Simulation summary

With HSE, we obtain for BaAg2As2 (space group I4/mmm) a density of states N(E) averaged over approximately EF ± 0.2 eV of 0.237 states/eV per atom.

With HSE06+D3, we obtain for beta-gallium selenide (ε_[0001] = -0.5%, uniaxial) an onset of the high-absorption region (α ≥ 10/μm) of 3.619 eV, an optical reflectivity at a wavelength of 589 nm of 22.05 %, a 589 nm refractive index of 2.770, an extinction coefficient κ (λ = 589 nm) of 0.028, a 193 nm refractive index of 2.048 and an extinction coefficient κ (λ = 193 nm) of 2.134. Experiment gives unstrained GaSe (phase not stated) a refractive index of 2.6 (mid-infrared).

Calculations on NbMoAl6 (space group P4/mmm) (-1.5% uniaxial strain along [001]) with r²SCAN yield an avg. transverse strain εT of 0.338 %.

With GFN1-xTB (tight binding), we obtain for GeSi5 (space group P-3m1) (ε_[0001] = -2%, uniaxial) a V/N of 22.0 Å³/atom.

Calculations on SSbY (space group P4/nmm) with GGA-PBEsol yield a V/N of 23.0 Å³/atom.

Calculations on FK3O4Se (space group I4/mcm) (+1.5% shear deformation between [100] and [001]) with PBE0@PBE yield a calculated minimum direct band gap of 7.072 eV.

Calculations on HfZrTiS6 (space group Cm) with rev-vdW-DF2 (remark: doubtful) yield a conduction-band effective mass of 0.67 mₑ.

With PET-OMat-S (machine-learned potential), we obtain for RbSb2TlZn2 (space group P-3m1) a G_VRH of 15.68 GPa, a polycrystalline Young's modulus (Hill) of 38.32 GPa, an elastic stiffness c11 of 66.07 GPa, an elastic stiffness c12 of 18.99 GPa, an elastic stiffness c13 of 9.88 GPa and an elastic stiffness c33 of 24.48 GPa.